First-principles data

Al2Ge2O7 (space group C2/c), (11-1) surface; DFT (r2SCAN); adsorption energy of H2O on a metal or metalloid ion -1.72 eV; adsorption energy of NH3 on a metal or metalloid ion -1.82 eV; adsorption energy of H2O on a metal or metalloid ion less that of NH3 0.09 eV
triclinic Na$_2$Ni$_3$O$_5$ (space group P$\bar{1}$, no. 2), (10$\bar{3}$) face; r²SCAN+U; adsorption energy of H2O on a metal or metalloid ion -0.75 eV; adsorption energy of CO on a metal or metalloid ion -0.51 eV; adsorption energy of CO on a metal or metalloid ion less that of H2O 0.23 eV
Sr2FeWO6 (space group P21/c), (010) surface; r²SCAN+U; adsorption energy of H2O on a metal or metalloid ion -0.96 eV; adsorption energy of CO on a metal or metalloid ion -0.31 eV; adsorption energy of CO on a metal or metalloid ion less that of H2O 0.65 eV
HgInGaO4 (space group Imma), (110) surface; DFT (r2SCAN); adsorption energy of H2O on a metal or metalloid ion -0.82 eV; adsorption energy of NH3 on a metal or metalloid ion -0.95 eV; adsorption energy of H2O on a metal or metalloid ion less that of NH3 0.14 eV